With SevenNet-l3i5 (machine-learned potential), we obtain for Sr₂Cu₂ZrSe₅ (C2/m, monoclinic) (ε_[010] = -1.5%, uniaxial) an energy relative to the unstrained structure of 1.373 meV per atom and a uniaxial stress (tension positive) of -1.222 GPa.
With PET-OMat-S (machine-learned potential), we obtain for ordered Hf₀.₅Ti₀.₅TaSi₄ (P2, monoclinic) (+2.25% shear, axes [001] and [010]) an energy relative to the unstrained structure of 2.148 meV per atom and a τ of 2.051 GPa.
With PET-OMat-S (machine-learned potential), we obtain for HfZr₆In (Amm2, orthorhombic) (+1.6% [001] uniaxial strain, lateral dimensions fixed) an energy relative to the unstrained structure of 2.485 meV per atom and a uniaxial stress (tension positive) of 2.165 GPa.
Calculations on Sb4Te3 (R-3m) (-1.5% uniaxial strain along [11-20]) with N12 yield an energy relative to the unstrained structure of 1.102 meV per atom and a uniaxial stress (tension positive) of -0.718 GPa.
With DFT (PBEsol), we obtain for ordered Sr₀.₅Ca₀.₅Mg₂O₃ (C2/m, monoclinic) ((001) biaxial strain, ε = +1.5%) an energy relative to the unstrained structure of 4.153 meV per atom and an average in-plane stress (σxx + σyy)/2 (tensile > 0) of 3.897 GPa.
Calculations on CdB₂O₄ (I4/m, tetragonal) (ε_[001] = -3.6%, uniaxial) with MACE-MPA-0 (machine-learned potential) yield an energy relative to the unstrained structure of 12.68 meV per atom and a uniaxial stress (tension positive) of -10.26 GPa.
With PET-OMat-S (machine-learned potential), we obtain for Ba₂SrAl₂SnO₉ (P3̄m1, trigonal) ((0001) biaxial strain, ε = +1.5%) an energy relative to the unstrained structure of 5.023 meV per atom and an average in-plane stress (σxx + σyy)/2 (tensile > 0) of 4.105 GPa.
Calculations on ordered In₀.₅Al₀.₅P₀.₂₅As₀.₇₅ (Cmm2, orthorhombic) ((001) biaxial strain, ε = -3%) with mBEEF yield an energy relative to the unstrained structure of 15.84 meV per atom and an average in-plane stress (σxx + σyy)/2 (tensile > 0) of -3.353 GPa.
Calculations on TiTaCo2Al4 (Pmm2) (+0.75% biaxial strain in the (010) plane) with PET-OMat-S (machine-learned potential) yield an energy relative to the unstrained structure of 1.165 meV per atom and an average in-plane stress (σxx + σyy)/2 (tensile > 0) of 1.678 GPa.
With DFT (PBEsol), we obtain for Sr₂CaMgCl₈ (Cmmm, orthorhombic) ((100) plane strained biaxially by +2%, remaining dimensions unchanged) an energy relative to the unstrained structure of 4.473 meV per atom and an average in-plane stress (σxx + σyy)/2 (tensile > 0) of 1.499 GPa.
With PET-OMAD-S (machine-learned potential), we obtain for La₃Pt₃Bi₄ (I4̄3d, cubic) ((001) biaxial strain, ε = -1%) an energy relative to the unstrained structure of 1.608 meV per atom and an average in-plane stress (σxx + σyy)/2 (tensile > 0) of -1.027 GPa.
Calculations on triclinic Mg₂V₂O₇ ((001) biaxial strain, ε = +1.5%) with DFT (PBEsol) yield an energy relative to the unstrained structure of 2.694 meV per atom and an average in-plane stress (σxx + σyy)/2 (tensile > 0) of 2.284 GPa.
With PET-MAD-S 1.6 (machine-learned potential), we obtain for VMo₂NbO₈ (P2/m, monoclinic) ((100) plane strained biaxially by +1%, remaining dimensions unchanged) an energy relative to the unstrained structure of 3.159 meV per atom and an average in-plane stress (σxx + σyy)/2 (tensile > 0) of 4.589 GPa.
With DFT-LDA, we obtain for CuAu-ordered CuInS₂ ((001) biaxial strain, ε = -1.6%) an energy relative to the unstrained structure of 2.783 meV per atom and an average in-plane stress (σxx + σyy)/2 (tensile > 0) of -1.417 GPa.
With BEEF-vdW, we obtain for ordered In₀.₇₅Ga₀.₂₅P₀.₂₅As₀.₇₅ (Cm, monoclinic) ((001) biaxial strain, ε = +2%) an energy relative to the unstrained structure of 5.804 meV per atom and an average in-plane stress (σxx + σyy)/2 (tensile > 0) of 1.683 GPa.
With DFT (r2SCAN), we obtain for PtAu₅ (P6̄2m, hexagonal) (ε_[11̄00] = -1%, uniaxial) (remark: doubtful) an energy relative to the unstrained structure of 0.854 meV per atom.